{"formula": "KBiO3", "sg": "P-31c", "xc": "the study of doping limits (r2SCAN, against HSE06's band edges)", "n-type doping limit (E_CBM − EF) [eV]": -1.40, "p-type pinning level E_pin − E_VBM [eV]": 2.12}
{"formula": "Na2O4TlV", "sg": "I-42m, no. 121", "xc": "the study of doping limits (r2SCAN, against HSE06's band edges)", "n-type doping limit (E_CBM − EF) [eV]": 1.55}
{"formula": "Au3Sb4Tb3", "sg": "I-43d, no. 220", "xc": "the study of doping limits (r2SCAN, against HSE06's band edges)", "n-type doping limit (E_CBM − EF) [eV]": -0.21, "p-type pinning level E_pin − E_VBM [eV]": -0.34}
{"formula": "ZnIn2(P2S6)2", "sg": "P2", "xc": "the study of doping limits (r2SCAN+rVV10, against HSE06's band edges)", "n-type doping limit (E_CBM − EF) [eV]": 1.07}
{"formula": "wurtzite GaN", "sg": "P63mc", "xc": "the study of doping limits (r2SCAN, against HSE06's band edges)", "n-type doping limit (E_CBM − EF) [eV]": -1.20, "p-type pinning level E_pin − E_VBM [eV]": 0.14}
{"formula": "Hf3O8Ti", "sg": "I-42m, no. 121", "xc": "the study of doping limits (r2SCAN, against HSE06's band edges)", "n-type doping limit (E_CBM − EF) [eV]": 0.77, "p-type pinning level E_pin − E_VBM [eV]": 1.82}
{"formula": "Cd5HgLi12S12", "sg": "C2, no. 5", "xc": "the study of doping limits (r2SCAN+rVV10, against HSE06's band edges)", "n-type doping limit (E_CBM − EF) [eV]": 0.83, "p-type pinning level E_pin − E_VBM [eV]": 0.90, "lower of the two doping limits, each measured into the gap from its band edge [eV]": 0.83}
{"formula": "alpha-GeN2Sr2", "xc": "the study of doping limits (r2SCAN, against HSE06's band edges)", "n-type doping limit (E_CBM − EF) [eV]": -0.91, "p-type pinning level E_pin − E_VBM [eV]": -0.25}
{"formula": "LaNb7O12", "sg": "P21/c, no. 14", "xc": "the study of doping limits (r2SCAN, against HSE06's band edges)", "n-type doping limit (E_CBM − EF) [eV]": 0.02}
{"formula": "GeIn2N4Zn", "sg": "Pc, no. 7", "xc": "the study of doping limits (r2SCAN, against HSE06's band edges)", "n-type doping limit (E_CBM − EF) [eV]": -1.20, "p-type pinning level E_pin − E_VBM [eV]": 1.25}
{"formula": "CdMgS2", "sg": "P-4m2, no. 115", "xc": "the study of doping limits (r2SCAN, against HSE06's band edges)", "n-type doping limit (E_CBM − EF) [eV]": -0.44, "p-type pinning level E_pin − E_VBM [eV]": 0.28, "lower of the two doping limits, each measured into the gap from its band edge [eV]": -0.44}
{"formula": "ilmenite-type lithium niobate", "sg": "R-3, no. 148", "xc": "the study of doping limits (r2SCAN, against HSE06's band edges)", "n-type doping limit (E_CBM − EF) [eV]": 0.84, "p-type pinning level E_pin − E_VBM [eV]": 2.41}
{"formula": "AsKSiTe", "sg": "P21/c, no. 14", "xc": "the study of doping limits (r2SCAN, against HSE06's band edges)", "n-type doping limit (E_CBM − EF) [eV]": 0.36}
{"formula": "In(SeH)Se", "sg": "Pna21", "xc": "the study of doping limits (r2SCAN, against HSE06's band edges)", "n-type doping limit (E_CBM − EF) [eV]": 0.82}
{"formula": "CuKS", "sg": "Pnma, no. 62", "xc": "the study of doping limits (r2SCAN+rVV10, against HSE06's band edges)", "n-type doping limit (E_CBM − EF) [eV]": 0.52, "p-type pinning level E_pin − E_VBM [eV]": 0.52}
{"formula": "In2Rb2SeTe3", "sg": "Fmm2, no. 42", "xc": "the study of doping limits (r2SCAN+rVV10, against HSE06's band edges)", "n-type doping limit (E_CBM − EF) [eV]": 0.01}
{"formula": "In2O5Si", "sg": "P21/c, no. 14", "xc": "the study of doping limits (r2SCAN, against HSE06's band edges)", "n-type doping limit (E_CBM − EF) [eV]": -0.74, "p-type pinning level E_pin − E_VBM [eV]": 1.53}
{"formula": "BPSi2", "sg": "I-42d, no. 122", "xc": "the study of doping limits (r2SCAN, against HSE06's band edges)", "n-type doping limit (E_CBM − EF) [eV]": -0.87, "p-type pinning level E_pin − E_VBM [eV]": 0.12}
{"formula": "CuGe2N3", "sg": "Cmc21, no. 36", "xc": "the study of doping limits (r2SCAN, against HSE06's band edges)", "n-type doping limit (E_CBM − EF) [eV]": 1.18}
{"formula": "Lu2MoO6", "sg": "C2/c, no. 15", "xc": "the study of doping limits (r2SCAN, against HSE06's band edges)", "n-type doping limit (E_CBM − EF) [eV]": 0.00, "p-type pinning level E_pin − E_VBM [eV]": 1.33}
{"formula": "Ba2O8Ti3", "sg": "Pmmn, no. 59", "xc": "the study of doping limits (r2SCAN, against HSE06's band edges)", "n-type doping limit (E_CBM − EF) [eV]": -0.38}
{"formula": "BaN8SrV4", "sg": "P-31m, no. 162", "xc": "the study of doping limits (r2SCAN, against HSE06's band edges)", "n-type doping limit (E_CBM − EF) [eV]": -0.55, "p-type pinning level E_pin − E_VBM [eV]": 0.79}
{"formula": "Al2BiSe4", "sg": "P4/nnc, no. 126", "xc": "the study of doping limits (r2SCAN+rVV10, against HSE06's band edges)", "n-type doping limit (E_CBM − EF) [eV]": 0.48}
{"formula": "arsenic pentoxide", "sg": "P21/c, no. 14", "xc": "the study of doping limits (r2SCAN, against HSE06's band edges)", "n-type doping limit (E_CBM − EF) [eV]": -0.67}
{"formula": "Ir3O24Y13", "sg": "R-3, no. 148", "xc": "the study of doping limits (r2SCAN, against HSE06's band edges)", "n-type doping limit (E_CBM − EF) [eV]": 2.93}
{"formula": "Mg4InGa7Te16", "sg": "P1", "xc": "the study of doping limits (r2SCAN, against HSE06's band edges)", "n-type doping limit (E_CBM − EF) [eV]": 0.22, "p-type pinning level E_pin − E_VBM [eV]": 0.93, "lower of the two doping limits, each measured into the gap from its band edge [eV]": 0.22}
{"formula": "BaO11P2Ta2", "sg": "R-3m, no. 166", "xc": "the study of doping limits (r2SCAN, against HSE06's band edges)", "n-type doping limit (E_CBM − EF) [eV]": -0.04}
{"formula": "Au2S2Sr", "sg": "I41/amd, no. 141", "xc": "the study of doping limits (r2SCAN+rVV10, against HSE06's band edges)", "n-type doping limit (E_CBM − EF) [eV]": 0.89}
{"formula": "As4GeSiZn2", "sg": "I-4, no. 82", "xc": "the study of doping limits (r2SCAN, against HSE06's band edges)", "n-type doping limit (E_CBM − EF) [eV]": 0.30, "p-type pinning level E_pin − E_VBM [eV]": -0.31, "lower of the two doping limits, each measured into the gap from its band edge [eV]": -0.31}
{"formula": "LiTlMgGeSe4", "sg": "I-4", "xc": "the study of doping limits (r2SCAN, against HSE06's band edges)", "n-type doping limit (E_CBM − EF) [eV]": 1.58}
{"formula": "Cs4Mg3GeI12", "sg": "R-3m", "xc": "the study of doping limits (r2SCAN+rVV10, against HSE06's band edges)", "n-type doping limit (E_CBM − EF) [eV]": 1.44}
{"formula": "SnTe27Zn26", "sg": "Cm, no. 8", "xc": "the study of doping limits (r2SCAN+rVV10, against HSE06's band edges)", "n-type doping limit (E_CBM − EF) [eV]": 1.53}